Calculated properties

With r2SCAN, we obtain for an In atom (bonded to 5 O; to 4 O without the defect; 3.96 Å from the defect) at an O vacancy (charge +2; the missing O was bonded to 1 In and 3 Zn; nearest metals Zn at 1.9 Å, Zn at 2.1 Å, In at 2.6 Å, Zn at 2.9 Å and Ga at 3.3 Å) in amorphous phase of InGaZnO$_4$ (270 K/ps quench) (remark: such values missed their lab check, which had only other elements; a learned potential made the glass; includes a lasting rearrangement of the glass) a quadrupole coupling C_Q of ¹¹⁵In of -318 MHz and a field-gradient asymmetry η of 0.79.